Q: What does ωB97M-V/SMD//B3LYP-D4 give for Si–O scission in Si(OH)3-OH by H3PO4(aq) (microsolvated with 1 extra H2O, 1 mol·L⁻¹ etchant, associative (via adduct)) (remark: this method missed its lab check)?
A: The gas-phase electronic part of the Gibbs energy barrier at 25 °C is -55.8 kJ/mol, the continuum solvation part of the Gibbs energy barrier at 25 °C is 48.1 kJ/mol, the zero-point part of the Gibbs energy barrier at 25 °C is 7.7 kJ/mol, the thermal enthalpy part of the Gibbs energy barrier at 25 °C is -5.2 kJ/mol and the entropic (-TΔS) part of the Gibbs energy barrier at 25 °C is 61.6 kJ/mol.

Task: estimate the HSE06 result for a substitutional Gd impurity at the Ti site in rhombohedral BaTiO3 (remark: the host's gap is unsure; not checked against measurements; 4f levels left out).
Answer: transition level above valence band (+1/-1) 0.78 eV and transition level below conduction band (+1/-1) 3.37 eV